Simulation summary

Within r²SCAN, Sc4Hf2C5 [C2/m] is found to have a bulk modulus of 139 GPa.

Within HSE06, ZnHf(BO3)2 [R-3] is found to have a volume of 10 Å³/atom.

Mg5Ni2ZnSb2Te4 [R3m] was studied in RPBE, where its adsorption energy of H by RPBE equals -0.57 eV.

Experiment gives ZnB2O4 (phase not stated) a density of 4.2 g/cm³ (single crystal). ZnB2O4 [Pc] was studied in r2SCAN+rVV10, where its density equals 4.31 g/cm³, its energy above competing phases equals 41 meV/atom and its cohesive energy equals 6.02 eV/atom.

NaPb12WS14 [R-3] was studied in r2SCAN+rVV10, where its formation energy equals -0.7 eV/atom.

Within r²SCAN, Tl5Ir3O14 [R-3m] is found to have a volume of 13 Å³/atom.

Sr2B5O9(OH)·H2O [P1] was studied in r²SCAN, where its bulk modulus equals 73 GPa.

Within r²SCAN, the (0001) Ni10Cu8O surface [P-3m1] is found to have a surface energy of 0.8 J/m2.

Within LDA, CoTe [P4/nmm] is found to have a bulk modulus of 54 GPa.

NaYMg2S4 [P2/c] was studied in HSE06, where its calculated band gap equals 3.6 eV.

La24V7O45(BO3) [P1] was studied in HSE06, where its formation energy equals -3.3 eV/atom.

BaCaH4 [P-1] was studied in r²SCAN, where its bulk modulus equals 30 GPa.

the (-212) Sc3Ge6SbTe12 surface [P-1] was studied in r2SCAN+rVV10, where its surface energy equals 0.4 J/m2.

Within r2SCAN+rVV10, Be4TeSe3 [Pmn21] is found to have a shear modulus of 52 GPa and a Young's modulus of 127 GPa.

Within r2SCAN+rVV10, GaAl2BC3 [P63/mmc] is found to have a volume of 12 Å³/atom.

The (001) surface of CaBi6O4(PO4)4 [P-1] (against: InP) was studied in band alignment (HSE06, as a correction to r2SCAN) (remark: about 1.2 eV more on a face of like energy), where its barrier for holes from InP by HSE06 equals 1.01 eV.